## Ga₂O₃ with an amorphous structure, reaction Ga-O + H2O → Ga-OH + H-O of one molecule with one Ga-O bond, attack on Ga bonded to 4 O, cleaving one 1.79 Å bond to O that bridges 2 Ga at 103°, site chosen for low product energy
transition-state theory on r2SCAN+rVV10 results
remark: not checked against measurements; a learned potential made the glass; other bonds change too; may be several orders of magnitude too high; the search is unsure in glasses with a metal; the attacked bond doesn't fully break; no tunnelling or back reaction
log10 of the reaction rate per bond in s⁻¹ at 25 °C, in equilibrium with the gas at 1 bar: 4.4

## Si₄O₅N₂ with an amorphous structure, reaction Si-N + NH3 → Si-NH2 + H-N of one molecule with one Si-N bond, single site selected for low E_TS, d(Si–N) = 1.81 Å, attacked Si bonded to 2 O + 2 N, leaving N to 3 Si, ∠Si–N–Si = 86° and 150° from this bond
transition-state theory on r2SCAN+rVV10 results
remark: not checked against measurements; a learned potential made the glass; other bonds change too; may be several orders of magnitude too high; no tunnelling or back reaction
log10 of the reaction rate per bond in s⁻¹ at 25 °C, in equilibrium with the gas at 1 bar: -5.4

## amorphous SiOCN with 11 at.% H (Si₄₀O₄₀N₁₈C₁₀H₁₄ model), reaction Si-N + NH3 → Si-NH2 + H-N of one molecule with one Si-N bond, attack on Si with 1 O, 2 N and 1 C ligands, at one bond of length 1.8 Å selected for a low TS, leaving N bridging 3 Si at 111° and 131° relative to the bond
transition-state theory on r2SCAN+rVV10 results
remark: not checked against measurements; the glass is a bond-switching model; other bonds change too; rough, as the saddle's unstable mode wasn't resolved; no tunnelling or back reaction
log10 of the reaction rate per bond in s⁻¹ at 400 °C, in equilibrium with the gas at 1 bar: 1.0
log10 of the reaction rate per bond in s⁻¹ at 900 °C, in equilibrium with the gas at 1 bar: 2.6

## Nb₂O₅ with an amorphous structure, reaction Nb-O + H2O → Nb-OH + H-O of one molecule with one Nb-O bond, one typical bond, r = 2 Å, θ(Nb–O–Nb) = 163°, nearest neighbors of attacked Nb: 6 O, of leaving O: 2 Nb
transition-state theory on r2SCAN+rVV10 results
remark: not checked against measurements; a learned potential made the glass; other bonds change too; the search is unsure in glasses with a metal; rough, as the saddle's unstable mode wasn't resolved; the attacked bond doesn't fully break; no tunnelling or back reaction
log10 of the reaction rate per bond in s⁻¹ at 400 °C, in equilibrium with the gas at 1 bar: 0.4
log10 of the reaction rate per bond in s⁻¹ at 900 °C, in equilibrium with the gas at 1 bar: 2.1